{"compound": "V2ZnGaN (vanadium zinc gallium nitride)", "space_group": "P3m1", "system": "spin-restricted", "method": "DFT-r2SCAN", "D_calc [g/cc]": 6.79, "cohesive energy Ec [eV per atom]": 4.30, "N(EF) [per eV per atom]": 0.664}